Simulation summary

r2SCAN+rVV10 predicts that the 6-cation-layer rutile (P42/mnm) TiO₂(100) slab in vacuum (+2% equibiaxial strain, adsorbate-free) (remark: not checked against measurements) has a tension-positive in-plane stress of the strain-matched bulk in the direction of the 3.01 Å cell edge of 9.31 GPa, an in-plane stress perpendicular to the 3.01 Å cell edge in the bulk crystal at the same strain (tensile positive) of 4.54 GPa, a magnitude of σ_xy in the identically strained bulk (x along the 3.01 Å cell edge, y in-plane) of 0.14 GPa, a surface stress component parallel to the 3.01 Å lattice vector (positive = tensile) of 1.16 N/m, a τ_⊥ (surface stress normal to the 3.01 Å cell edge, tension positive) of -2.42 N/m and an unsigned shear surface stress along the cell's 3.01 Å side of 0.04 N/m.